Computed values

optB88-vdW//rev-vdW-DF2 gives the reaction Ru(CH3)Cp(CO)2* + O* → Ru(cyclo[CCHCHCHCH])(CH3)(CO)2* + OH* on Ru(0001) (remark: the same calculation in rev-vdW-DF2 missed its lab check) an activation energy Ea (reference: reactants adsorbed separately) of 1.29 eV.

rev-vdW-DF2 predicts that the reaction Mo(N(CH3)2)2(NH)* + H* → Mo(N(CH3)2)(NH)* + HN(CH3)2* on Mo/N-terminated β-Mo2N(001) (remark: this method missed its lab check; the saddle is only one stage's, and another may be higher; DFT didn't follow the whole path) has an activation energy Ea (reference: reactants adsorbed separately) of 1.70 eV.

RPBE//rev-vdW-DF2 predicts that the elementary step CHC* + O* → C2* + OH* on Ni(111) has an activation energy Ea (reference: reactants adsorbed separately) of 1.61 eV.

r2SCAN+rVV10//rev-vdW-DF2 predicts that the elementary step CHCHCHCHCCC* + O* → CCHCHCHCCC* + OH* on Mo(110) (remark: the same calculation in rev-vdW-DF2 missed its lab check) has an activation energy Ea (reference: reactants adsorbed separately) of 1.42 eV.

r2SCAN+rVV10//rev-vdW-DF2 predicts that the reaction Pt(CH2CHCH2)2* + H* → Pt(CH2CHCH2)* + CH3CHCH2* on Si-terminated PtSi(011) (axes b < a < c) (remark: the same calculation in rev-vdW-DF2 missed its lab check; the saddle is only one stage's, and another may be higher; DFT didn't follow the whole path) has an activation energy Ea (reference: reactants adsorbed separately) of 2.05 eV.

r2SCAN+rVV10//rev-vdW-DF2 gives the elementary step Ir(CH2CHCH2)(CO)3* + O* → Ir(CH2CCH2)(CO)3* + OH* on Ir(111) (remark: the same calculation in rev-vdW-DF2 missed its lab check; a bond is so stretched that an adsorbate may be little more than its pieces; a ligand is bound by another atom than usual; the barrier may be far too high, as the path may not begin at the reactant's lowest pose) an activation energy Ea (reference: reactants adsorbed separately) of 1.60 eV.

RPBE//rev-vdW-DF2 gives the reaction Cu(hfac)(cod)* + H* → Cu(cod)* + Hhfac* on Al-terminated θ-CuAl2(001) (Hhfac: hexafluoroacetylacetone (enol), cod: 1,5-cyclooctadiene, hfac: hexafluoroacetylacetonate) (remark: a bond is so stretched that an adsorbate may be little more than its pieces; the barrier may be far too high, as the path may not begin at the reactant's lowest pose; only an estimate, as no saddle converged) an activation energy Ea (reference: reactants adsorbed separately) of 1.04 eV.

RPBE//rev-vdW-DF2 predicts that the elementary step CH3CH2CO* + O* → CH3CHCO* + OH* on Co(0001) has an activation energy Ea (reference: reactants adsorbed separately) of 1.32 eV.

rev-vdW-DF2 predicts that the elementary step CH2CHC(O)CHCHCHC* + O* → CH2CHC(O)CHCCHC* + OH* on Rh(111) (remark: this method missed its lab check) has an activation energy Ea (reference: reactants adsorbed separately) of 1.58 eV.

r2SCAN+rVV10//rev-vdW-DF2 predicts that NbF5(a) + H(a) → NbF4(a) + HF(a) on NbSi2(10-12) (Si-terminated) (remark: the same calculation in rev-vdW-DF2 missed its lab check; the saddle is only one stage's, and another may be higher; the barrier may be too low, as DFT didn't follow the whole path; DFT didn't follow the whole path) has an activation energy Ea (reference: reactants adsorbed separately) of 1.98 eV.

r2SCAN+rVV10//rev-vdW-DF2 gives the reaction TiCp2* + H* → Ti(Cp)* + CpH* on Si-terminated C54-TiSi2(111) (remark: the same calculation in rev-vdW-DF2 missed its lab check; the saddle is only one stage's, and another may be higher; DFT didn't follow the whole path) an activation energy Ea (reference: reactants adsorbed separately) of 1.76 eV.

r2SCAN+rVV10//rev-vdW-DF2 gives the elementary step C2H4* + O* → CH2CH* + OH* on Cu(111) (remark: the same calculation in rev-vdW-DF2 missed its lab check) an activation energy Ea (reference: reactants adsorbed separately) of 1.02 eV.